{"compound": "(2×2)-O/Ru(0001), 0.25 ML in hcp hollow sites", "system": "band of the rock of CH3 bonded to C (the higher in wavenumber of 2 such; one mode per cell) at the reacting site after the step Pt(MeCp)Me3 → Pt(MeCp)Me2* + Me*, cell covering 1.0 square nanometres", "method": "PBEsol", "remark": "not checked against measurements; the product may have lower forms", "integrated IR absorption intensity per cell, polarised along the surface normal [km/mol]": 3.8}
{"compound": "Si(001)-2×1 with all other surface sites capped by H", "system": "band of the rock of GeH3 bonded to Ge (2 modes per cell) at the reacting site before the step GeH3* → GeH* + H2(g) (at the two atoms of one dimer (Ge-GeH3 and Ge-H)), cell covering 2.4 square nanometres", "method": "rev-vdW-DF2", "remark": "not checked against measurements", "integrated IR absorption intensity per cell, polarised along the surface normal [km/mol]": 1.1}
{"compound": "SiO2(101) (α-cristobalite, 4.9 single silanols/nm²)", "system": "band of the bend of OH bonded to Si (mixed with the Si-O stretch of OH bonded to Si; motion of the slab's own bonds; the higher in wavenumber of 2 such; 2 modes per cell) at the reacting site before the step Al-O-H* + HfCl4 → Al-O-HfCl3* + HCl (earlier: AlMe3 monomer binds at O-H and loses Me as CH4, then H2O replaces the grafted group's Me with OH, releasing CH4 (twice)), cell covering 1.6 square nanometres", "method": "PBEsol", "remark": "not checked against measurements", "integrated IR absorption intensity per cell, polarised along the surface normal [km/mol]": 19}
{"compound": "hydroxyl-covered α-Al2O3(1-102) with terminal OH at 4.1/nm² and bridge-bonded OH at 4.1/nm²", "system": "band of the bend of OH bonded to three Al (the 2nd highest in wavenumber of 4 such; one mode per cell) at the reacting site after the step O-H* + HfCl4 → O-HfCl3* + HCl, cell covering 1.2 square nanometres", "method": "PBEsol", "remark": "not checked against measurements; the product may have lower forms; rough, from few k-points", "integrated IR absorption intensity per cell, summed over both in-plane polarisations [km/mol]": 72}
{"compound": "bare monoclinic HfO2(-111)", "system": "band of the antisymmetric Si-Cl stretch of Cl bonded to Si (one mode per cell) at the reacting site after the step SiCl4 → SiCl3* + Cl*, 1.3 nm² cell", "method": "PBEsol", "remark": "not checked against measurements; the product may have lower forms; rough, from few k-points", "integrated IR absorption intensity per cell, summed over both in-plane polarisations [km/mol]": 320}
{"compound": "InGaZnO4 (amorphous, surface OH: 6.9 nm⁻²)", "system": "band of the skeletal bend at Si bonded to Cl, two O and Si (mixed with the symmetric Si-Cl stretch of Cl bonded to Si; one mode per cell) at the reacting site after the step O-Si(SiCl3)Cl2* + H2O → O-Si(SiCl3)Cl(OH)* + HCl (earlier: Si2Cl6 binds at O-H and loses Cl as HCl; SiCl3 = trichlorosilyl), cell covering 1.2 square nanometres", "method": "PBEsol", "remark": "not checked against measurements; one small patch, and a learned potential made the glass; another conformer than in r2SCAN+rVV10; the product may have lower forms; rough, from few k-points", "integrated IR absorption intensity per cell, summed over both in-plane polarisations [km/mol]": 99}
{"compound": "(0001) face of beta-Si3N4 carrying 6.0 NH2 sites and 6.0 NH sites per nm²", "system": "band of the bend of CH bonded to two C and Ru (mixed with the C-C stretch of CH2 bonded to two C; the 4th highest in wavenumber of 7 such; one mode per cell) at the reacting site after the step Ru(chd)(CO)3 → Ru(chd)(CO)2* + CO (chd = 1,3-cyclohexadiene), cell covering 1.5 square nanometres", "method": "rev-vdW-DF2", "remark": "not checked against measurements; the product may have lower forms", "integrated IR absorption intensity per cell, polarised along the surface normal [km/mol]": 0.0}
{"compound": "H-saturated Si0.5Ge0.5(100)-(2×1) with one H per dimerized surface atom", "system": "band of the Ge-H stretch of GeH bonded to Ge and two Si (one mode per cell) at the reacting site before the step Si-H* + MoO2Cl2 → Si-MoO2Cl* + HCl, cell covering 1.2 square nanometres", "method": "r²SCAN+rVV10", "remark": "not checked against measurements; one random arrangement of the alloy", "integrated IR absorption intensity per cell, polarised along the surface normal [km/mol]": 16}
{"compound": "hydroxylated hexagonal La2O3(0001), with 10.0 OH per nm²", "system": "band of the bend of OH bonded to three La (mixed with the bend of OH bonded to two La; the 3rd highest in wavenumber of 3 such; 5 modes per cell) at the reacting site before the step O-H* + MoO2Cl2 → O-MoO2Cl* + HCl, 1.2 nm² cell", "method": "rev-vdW-DF2", "remark": "not checked against measurements; one of several forms of this termination; less sure, as it couples to atoms that were held", "integrated IR absorption intensity per cell, polarised along the surface normal [km/mol]": 17}
{"compound": "Ge(100)-(2×1), with one H on each dimer atom", "system": "band of the wag of CH2 bonded to C and N (mixed with the umbrella of CH3 bonded to C; one mode per cell) at the reacting site after the step Ge-H* + Hf(NEtMe)4 → Ge-NEtMe* + HfH(NEtMe)3, 1.3 nm² cell", "method": "PBEsol", "remark": "not checked against measurements; the product may have lower forms; rough, from few k-points", "integrated IR absorption intensity per cell, summed over both in-plane polarisations [km/mol]": 3.4}
{"compound": "H2S-covered zinc-blende ZnS(110) (one molecule per topmost Zn, degree of dissociation into SH and H equal to 1/3)", "system": "band of the S-H stretch of hydrogen-bonded SH2 bonded to Zn (one mode per cell) at the reacting site after the step S-H* + HfCl4 → S-HfCl3* + HCl, cell covering 1.2 square nanometres", "method": "PBEsol", "remark": "not checked against measurements; the product may have lower forms", "integrated IR absorption intensity per cell, polarised along the surface normal [km/mol]": 37}
{"compound": "AlN(10-10) passivated with one OH group on every outermost Al and one H atom on every outermost N", "system": "band of the rock of CH3 bonded to Si (mixed with the bend of OH bonded to Al; the higher in wavenumber of 2 such; 4 modes per cell) at the reacting site after the step O-H* + SiMe3(NMe2) → O-SiMe3* + HNMe2, cell covering 0.9 square nanometres", "method": "PBEsol", "remark": "not checked against measurements; the product may have lower forms; rough, from few k-points", "integrated IR absorption intensity per cell, summed over both in-plane polarisations [km/mol]": 500}